Calculated properties

Y$_4$Hf$_3$ZrPb$_4$ in C2/m; DFT-PBEsol; elastic Debye temperature 211.1 K
Sr6SnGeO2 in Fm-3m; DFT-PBEsol; elastic Debye temperature 319.2 K
Ga$_3$BNSb$_3$ in Amm2; DFT-PBEsol; elastic Debye temperature 298.7 K
Ca$_3$CoC$_4$ in C2/m; DFT-HSE06; elastic Debye temperature 402.8 K
CaSiN2 in I-42d; DFT-PBEsol; elastic Debye temperature 700.3 K
LaNbSe$_4$ in P2/c; DFT-PBEsol; elastic Debye temperature 198.6 K
TaNbMo2 in P4/mmm; DFT-PBEsol; elastic Debye temperature 367.4 K
LaSc$_2$In$_2$N$_5$ in C2/m; DFT-PBEsol; elastic Debye temperature 479.3 K